hexagonal Cu$_3$Sn (P6$_3$/mmc), Mössbauer hyperfine parameters of 119Sn
functional: r2SCAN
isomer shift at Sn nuclei (CaSnO$_3$ or SnO$_2$ standard): 1.62 mm/s
electric quadrupole splitting at the tin nucleus: 0.12 mm/s
electric field gradient (EFG) V$_{zz}$ at tin nuclei: -1.45 ×10²¹ V/m²
η of the EFG at Sn: 0.00